HSE06 run on CdAl4As4S (R3m, #160) finished: calculated band-gap energy = 0.0 eV
r2SCAN run on Zr4C3N (R-3m) finished: bulk elastic modulus = 237 GPa
HSE06 run on MgCr2V2Se8 (Imm2, #44) finished: calculated smallest direct band-gap energy E_g,dir = 0.58 eV
r2SCAN+rVV10 run on CdSiP2 chalcopyrite(102) finished: surface energy σ = 1.0 J m⁻²
HSE06 run on InGaAsP (R3m, #160) finished: calculated smallest direct band-gap energy E_g,dir = 1.19 eV
r2SCAN run on LiYMo2O8 (P-1, #2) finished: formation energy from the elements = -2.6 eV per atom
HSE06 run on garnet-type Sr3Sc2Ge3O12 finished: calculated band-gap energy = 5.2 eV
r2SCAN0 run on Lu3Al5O12 (Ia-3d, #230) finished: calculated smallest direct band-gap energy E_g,dir = 7.77 eV, density = 6.81 g/cc, E_compound − E_competing phases = -19 meV atom⁻¹; vs lab value: band gap = 7.0 eV (garnet), density = 6.7 g/cm³ (garnet)
r2SCAN run on Ti6N5 (C2/m, #12) finished: bulk elastic modulus = 247 GPa
r2SCAN run on SnV6O12 (R-3, #148) finished: mean atomic volume = 10 Å³/atom
r2SCAN run on BaMg2Cl6 (P-31m, #162) finished: density = 2.69 g/cc, E_compound − E_competing phases = 24 meV atom⁻¹, E_coh = 3.87 eV per atom
r2SCAN run on Sc4Ir2Pd (R-3m, #166) finished: bulk elastic modulus = 128 GPa
rev-vdW-DF2 run on LaGeSb (Cmcm, #63) finished: mean atomic volume = 27 Å³/atom
PBEsol run on CsCl-type FeCo finished: phonon-limited resistivity along the most conductive direction at 300 K = 2.44 uOhm cm, average transport spin polarization P (phonon scattering only) = 94 %, magnitude of the mean phonon-limited current spin polarization = 94 %, phonon-limited current spin polarization P, maximized over direction = 94 %
derived from AMSET without the carriers' screening of phonons (r2SCAN's bands fitted to HSE06's, with spin-orbit coupling), and from the phonons' Boltzmann equation (r2SCAN) run on BaTa8O14 (Pbam, #55) finished: dimensionless figure of merit at 600 K, optimized over hole concentration, with the phonon thermal conductivity scaled from 300 K = 0.0165
r2SCAN run on BaGaF5 (P212121, #19) finished: maximum directional lattice thermal conductivity at 300 K from the Boltzmann transport equation with r2SCAN = 1.31 W m⁻¹ K⁻¹
r2SCAN run on YGa3 (Pm-3m, #221) finished: net magnetic moment μ = 0.0 μB per atom
r2SCAN+U run on CdMn2O4 (I41/amd, #141) finished: formation energy from the elements = -1.9 eV per atom
r2SCANh run on BaGe2O5 (P21/c) finished: static relative permittivity = 9
r2SCAN run on Sr3Ta2O8 (R-3m) finished: formation energy from the elements = -3.2 eV per atom
r2SCAN's bands fitted to HSE06's (with spin-orbit coupling) run on As2Te2Se (R-3m), temperature: 900, bands: hse06, carriers: holes, doping: 19 finished: HSE06 band gap of the underlying bands, including spin–orbit coupling = 0.64 eV
r2SCAN run on hexagonal antiperovskite Ba3BiN finished: maximum directional lattice thermal conductivity at 300 K from the Boltzmann transport equation with r2SCAN = 2.36 W m⁻¹ K⁻¹
r2SCAN+rVV10 run on K4Au6S5 (P-62c) finished: calculated band-gap energy = 1.7 eV
r2SCAN run on La2Al2Ge (Cmcm) finished: calculated band-gap energy = 0.0 eV